Calculated properties

According to RPBE on r2SCAN+rVV10 geometries, a shorted capacitor of polar (Pca21) Hf0.5Zr0.5O2 (111) between Pt(111) electrodes (6 cation planes thick, ordered alloy, fcc Pt strained to fit the film, abrupt single-domain model, polarization counted from cubic fluorite, with La in place of all the outermost cations and 1/2 O removed for each outermost cation at its top interface, polarized away from the top interface) (remark: the same calculation in HSE06 missed its lab check) has an electron Schottky barrier height with polarization pointing away from the interface of 3.08 eV, an E_C − E_F at the interface that the polarisation points towards of 2.10 eV, a Φ_p (P pointing away from the interface) of 0.96 eV and a φ_Bp at the interface where P points from the film into the electrode of 1.94 eV.
At the LAK on r2SCAN geometries level, an O atom (bonded to 2 Ga and 1 Zn; 1.76 Å from the defect) at an O vacancy holding two H (charge +2; as one H on metal and a hydroxyl; the missing O was bonded to 1 In, 1 Ga and 1 Zn; nearest metals Ga at 1.7 Å, In at 2.3 Å, Zn at 2.4 Å, In at 3.3 Å and Zn at 3.4 Å) in In-Ga-Zn oxide (amorphous, 2:1:2 metal atomic ratio) (remark: such values missed their lab check; a learned potential made the glass) shows a NQCC C_Q for ¹⁷O of 3.18 MHz.
According to rev-vdW-DF2//r2SCAN+rVV10, the etch step *YCl + HCl(g) → *YCl-Cl + H (on 1 O) (HCl splitting its H-Cl bond; once the site has reacted with 1 HCl) on adsorbate-free bixbyite Y₂O₃(111) (simulation cell of 1.94 nm²) (remark: not checked against measurements) has a pre-reaction adsorption energy (negative = favorable) of -0.33 eV and a reaction energy from separated reactants to product of -1.45 eV.
According to HSE06 on r2SCAN+rVV10 geometries, wurtzite AlN with Ca on 8.33% of the cation sites and Zr on 8.33% of the cation sites ((0001) film at +2% biaxial strain, one quasi-random Al40Ca4Zr4N48 cell, lowest unconstrained path found for polarization reversal in 48 formula units) has a calculated band gap (at the transition state) of 3.5 eV.
At the r2SCAN+rVV10//rev-vdW-DF2 level, the reaction CH3OH* → CH3* + OH* on Ir(211) precovered with 1.6 (MeCp) per nm² (1.82 nm² cell) (remark: not checked against measurements) shows an energy change of the surface reaction, each species adsorbed on its own of -1.34 eV.
According to PBEsol on HSE06 geometries, Fᵢ–Mn_Ga in α-gallium nitride (charge +2, spin 1/2, about Cs symmetry, nucleus: N with 1 Mn at 1.56 Å and 1 Ga at 2.03 Å, 1.56 Å from the atom with the most spin) (remark: may be spin-contaminated) has an isotropic hyperfine parameter A_iso of ¹⁴N of -4.83 MHz, a nitrogen-14 anisotropic hyperfine parameter (A∥ − a)/2 of -5.87 MHz, a ¹⁴N quadrupole coupling constant e²qQ/h of 3.54 MHz and an integrated spin magnetization in the atom's Voronoi volume of -0.067 electrons.
According to HSE06 on r2SCAN geometries, a Ga atom (bonded to 4 O; 3.84 Å from the defect) at an O vacancy with one H 2.4 Å away (charge -1; as H on metal; the missing O was bonded to 2 Ga and 1 Zn; the metals nearest to the vacant site are Ga at 1.5 Å, Zn at 1.7 Å, Ga at 2.1 Å, Ga at 2.6 Å and Ga at 2.9 Å) in a-GaZnO (Ga:Zn = 5:1) (remark: such values missed their lab check; a learned potential made the glass; metals trap two of the electrons) has a nuclear quadrupole coupling constant C_Q of ⁷¹Ga of -12.5 MHz.
According to DD-PBE0 on HSE06 geometries, the Mg_B defect in h-boron nitride (P6₃/mmc) (at the measured lattice, charge +1, spin 1, about C3v symmetry, nucleus: Mg with 4 N at 1.99 to 2.11 Å, part of the defect, 1.99 Å from the atom with the most spin) has a ²⁵Mg quadrupolar coupling constant C_Q of -12.0 MHz and an integrated spin magnetization in the atom's Voronoi volume of -0.003 electrons.
At the rev-vdW-DF2//r2SCAN+rVV10 level, a neutral Ge atom on Ga's site in GaN (000-1) face covered with adsorbed hydrogen (3/4 ML H, 1.05 nm² supercell) (remark: r2SCAN+rVV10 missed its lab check; the polar slab has an unscreened field) shows an E_seg, 6th → 4th layer (negative if favorable) of -0.04 eV.
According to hybrid DFT (HSE06), the Al_Ta defect in Aurivillius-phase strontium bismuth tantalate (Cmc2₁) (remark: this charge state isn't settled) has a distance between Al and its nearest neighbor O in the -2 charge state of 1.89 angstrom and an Al off-site displacement, q = -2 of 0.07 angstrom.
According to HSE06 on r2SCAN geometries, an O atom (bonded to 3 In at 2.10 to 2.11 Å) in a-InGaO (In:Ga = 1:2) (no defects, quench #6) (remark: such values missed their lab check; a learned potential made the glass) has a NQCC C_Q for ¹⁷O of 3.22 MHz.
At the hybrid DFT (HSE06) level, the Ir_Si defect in beta-silicon nitride (charge -2, spin 1/2, about C1 symmetry, nucleus: Ir with 5 N at 2.01 to 2.43 Å, part of the defect and with the most spin) (remark: transition-metal guests' couplings missed their lab check; the ground state is unsure; much of the isotropic part may be the PAW potential's error; the PAW potential made test molecules' isotropic parts too large; the orbital term is left out, and may be large; the isotropic part lacks core polarization; in a test radical the isotropic part was over 25% off the all-electron value) shows a ¹⁹³Ir isotropic hyperfine coupling constant A_iso of 6.99 MHz.
According to rev-vdW-DF2, the band of the antisymmetric Si-O stretch of O bonded to two Si (one mode per cell) at the reacting site after the step O-SiMe3* + Si2Cl6 → O-Si(SiCl3)Cl2* + SiMe3Cl (earlier: SiMe3(NMe2) binds at O-H and loses NMe2 as HNMe2; SiCl3 = trichlorosilyl) on hydroxylated (101) face of α-cristobalite SiO₂ with 4.9 OH nm⁻² present as single silanols (in-plane cell area of 1.6 nm²) (remark: such values missed their lab check in r2SCAN+rVV10; the product may have lower forms) has a harmonic frequency of 1073 1/cm.
At the optB88-vdW//rev-vdW-DF2 level, Me-amd adsorbed on Co/Si-terminated CoSi2(110) (Me-amd: N,N'-dimethylacetamidinate) (remark: the same calculation in rev-vdW-DF2 missed its lab check) shows a reaction energy to form it from the gases CH₄, NH₃ and H₂ of 2.52 eV.
At the r2SCAN + transition-state theory level, interstitial H in a non-crystalline In-Al-Zn mixed oxide (In:Al:Zn = 3:1:2 by moles of metal) (model 1 (154 atoms/cell)) (remark: a learned potential made the glass; not checked against measurements) shows a ratio of proton to deuteron diffusion coefficients at 100 °C of 1.5, a ratio of proton to deuteron diffusion coefficients at 200 °C of 1.4, a ratio of proton to deuteron diffusion coefficients at 300 °C of 1.4 and a ratio of proton to deuteron diffusion coefficients at 400 °C of 1.4.
According to r2SCAN+rVV10 on r2SCAN geometries, cleavage along the (100) plane of aluminum phosphide (F-43m) (stepped fracture surface, lateral cell size 5.47 Å by 5.47 Å) (remark: not checked against measurements; may depend on the slab's thickness) has a work of cleavage into two relaxed surfaces with the energetically most favourable structure found at the r2SCAN level of 3.28 J m⁻².
According to DFT (r2SCAN), a Zn atom (bonded to 4 O; 3.27 Å from the defect) at an O vacancy with one H 2.2 Å away (charge -1; as H on metal; the missing O was bonded to 1 Ga and 2 Zn; the metals nearest to the vacant site are Zn at 1.6 Å, Ga at 1.7 Å, Zn at 1.7 Å, Zn at 2.7 Å and Zn at 3.3 Å) in amorphous form of InGaZnO₄ (remark: such values missed their lab check; a learned potential made the glass; it may ionize in a larger cell; metals trap two of the electrons, and in HSE06 such forms are almost never as stable as charge +1; the sign means little, as η is near 1) has a zinc-67 quadrupolar coupling C_Q of 12.1 MHz and a η (EFG) of 0.92.
At the harmonic transition-state theory on optB88-vdW//rev-vdW-DF2 level, the reaction Ru(C6H6)(tmm)* → Ru(CH2C(CH)CH2)(C6H6)* + H* on Ru(0001) precovered with 7.5 CO per nm² (1.59 nm² cell, tmm: trimethylenemethane) (remark: the same calculation in rev-vdW-DF2 missed its lab check on clean surfaces' barriers; any barrier to entering the layer is left out; may be too fast, as any rise to the separated fragments isn't counted) shows a base-10 logarithm of the reaction probability per incident gas molecule at 300 °C, if not blocked by the layer of 0.0.
At the DFT (r2SCAN) level, the Pdᵢ defect in hafnon (hafnium silicate) (in the lowest-energy configuration along its migration path) (remark: not checked against measurements) shows an Ω_rel at q = 0 of 10.6 Å^3.
According to hybrid DFT (HSE06), v_La-mediated Sc_La diffusion in hexagonal lanthanum oxide (path: the lowest for long-range travel within one plane, charge -3) (remark: a rival form or path lies close; not checked against measurements) has an activation volume for migration (positive when the barrier increases with pressure) of 7.7 Å^3, a ∂E_m/∂ε_biax in the (001) plane, tensile strain positive of -108 meV/%, a lower limit over orientations of the slope of hopping barrier versus tensile strain, uniaxial loading along [100] of -144 meV/% and a largest (most positive) strain coefficient of the migration energy among orientations, under uniaxial tension along [100] of 207 meV/%.
According to RPBE//rev-vdW-DF2, the reaction Hf(CH3O)(MeCp)2(NH2)* → Hf(CH3OH)(MeCp)2(NH)* on Hf/N-terminated HfN(100) (remark: the barrier may be far too high, as the path may not begin at the reactant's lowest pose; the top lies below the separated reactants or products) has a transition-state energy relative to the adsorbed reactant of 2.00 eV.
According to DFT (r2SCAN), the 16 non-hydroxyl O atoms (those within 4 Å of the defect) at an O vacancy holding two H (charge +2; as one H on metal and a hydroxyl; the missing O was bonded to 2 In and 2 Ga; nearest metals Ga at 1.9 Å, In at 2.2 Å, In at 2.3 Å, Ga at 3.3 Å and Ga at 3.5 Å) in a-InGaO (In:Ga = 2:1) (remark: not checked against measurements; a learned potential made the glass; without the cell's charged background, about 0.2 eV higher per unit of positive charge) has a site-averaged initial-state O 1s CLBE shift relative to the same sites without the defect of 0.15 eV.
At the RPBE on r2SCAN geometries level, one impact of a neutral 25 eV Br atom on HfO₂(-111) (monoclinic, fluorinated, 18.3 F/nm²) (normal incidence, impact parameter 1.14 Å to F (1.0 Å above the top) and 1.30 Å to Hf (0.5 Å below the top), slab at 0 K) (remark: not checked against measurements; one trajectory, not a mean; too near zero to tell its sign) shows a lasting change in total energy on going from the undisturbed target and free incident particle to the relaxed target plus any departed particles at rest of -0.18 eV.
According to PBEsol ΔSCF on HSE06 geometries, a C atom (bonded to 1 B at 1.66 Å and 3 Si at 1.88 to 1.98 Å; bonded to the added B; 1.3 Å into the 4H-SiC from the interface at the Si face (0001) of 4H-SiC) at a Si dangling bond (backed by three C) with B in place of the Si (charge 0; 1.2 Å into the 4H-SiC from the interface at the Si face (0001) of 4H-SiC) in a stack of SiO₂ on polar 4H-SiC surfaces (remark: atoms' shifts narrowly missed their lab check; one small model of the interface) has a C 1s core-level shift relative to the same atom in the defect-free structure of 0.29 eV, an initial-state contribution to the C 1s core-level shift relative to the same atom without the defect of 0.36 eV and a final-state (screening) contribution to the C 1s binding energy shift relative to the same atom in the defect-free structure of -0.07 eV.
According to HSE06 on r2SCAN+rVV10 geometries, layered hexagonal (held flat) AlN with O on 6.25% of anion sites and compensating vacancies on 2.08% of cation sites (clamped to the wurtzite phase's (0001) plane at +2% biaxial strain, Al47N45O3 cell) (remark: not checked against measurements) has an energy above the wurtzite film of 260.3 meV per formula unit.
At the LC-ωPBE-D3(BJ)/SMD//B3LYP-D4 level, aqueous hydrolysis of the silicon–nitrogen bond by H2O in silicon nitride modeled as the SiF₃-N(SiH₃)₂ cluster (cluster-continuum, 1 added explicit waters, pure H2O, addition–elimination via an adduct) (remark: this method missed its lab check; the change with temperature is unreliable; ωB97M-V's Si-N barriers are far below those from measured etch rates) shows a lg(k/s⁻¹) per bond from Eyring theory in pure H2O at 80 °C of 2.7 and a lg(k/s⁻¹) per bond from Eyring theory in pure H2O at 160 °C of 3.0.
At the r2SCAN on HSE06 geometries level, Si_Zr–Nb_Zr in monoclinic zirconia (charge -1, spin 1, about C1 symmetry, nucleus: Zr with 7 O at 2.07 to 2.26 Å, 3.45 Å from the atom with the most spin) shows an integrated spin magnetization in the atom's Voronoi volume of 0.010 electrons.
At the r2SCAN molecular dynamics level, one impact of a neutral 25 eV Ar atom on Si(111):H (one H per top Si atom) after exchange of 5.2 H per nm² for Br (incidence normal to the surface, impact site 0.1 Å from the uppermost Si atom, passing 0.11 Å from H sitting 1.5 Å above the top and 0.10 Å from Si sitting at the top, target at 0 K) (remark: one trajectory, not a mean) shows a largest kinetic energy acquired by a recoiling Br atom of the target of 0.20 eV.
According to r2SCAN-D4//ωB97X-D3(BJ), the gas-phase dissociation Cu(nacnac)(C2H4) → Cu(C2H4) + nacnac (nacnac: N,N'-dimethyl-2,4-pentanediiminato) (remark: not checked against measurements) has an energy required to break the bond at T = 0 K of 4.94 eV.
At the B3LYP-D4/C-PCM with no outer waters level, aqueous-phase [Mn(H₃SiO₄)₂(H₂O)₄] (octahedral, sextet, ligand bound by 2 O, protonated at O ×6; ligand, in any protonation state: silicate) shows a minimum Mn–O_ligand bond length of 2.075 angstrom, a longest Mn–O bond to the ligand of 2.122 angstrom, a shortest Mn–O_w bond distance of 2.265 angstrom and a maximum Mn–O(water) bond length of 2.382 angstrom.
According to HSE06 on r2SCAN geometries, an In atom (with a share of the trapped electrons; neighbours O at 2.14, 2.23, 2.23 and 2.32 Å; nearest metal In at 2.97 Å; 1.98 Å from the defect) at an O vacancy holding one H (charge -1; as H on metal; the missing O was bonded to 3 In and 1 Zn; nearest metals In at 1.6 Å, In at 2.0 Å, Zn at 2.1 Å, In at 2.7 Å and In at 3.4 Å) in In-Ga-Zn oxide (amorphous, 5:1:3 metal atomic ratio) (remark: such values missed their lab check, which had only other elements; a learned potential made the glass; it may ionize in a larger cell; metals trap two of the electrons, and in HSE06 such forms are almost never as stable as charge +1) has a QCC C_Q for In-115 of 285 MHz and a η (EFG) of 0.34.
At the ωB97X-D3(BJ) level, the transition state of the gas-phase silylation Ni(Me-amd)2 + Si2H6 → Ni(Me-amd)(SiH3) + SiH3N(C(CH3)(NCH3))(CH3) (triplet path; Me-amd: N,N'-dimethylacetamidinate) shows an integrated spin density on the atoms of reactant 1 of 1.66.